First-principles data

Calculations on the P-doped Σ9 (221)[1-10] symmetric tilt grain boundary in fcc Rh (1.15 solute atoms per nm²) with RPBE (remark: the same calculation in r2SCAN missed its lab check) yield an energy change on moving the solute from its most stable bulk Rh site to the most stable segregation site (negative if bound) of -1.67 eV.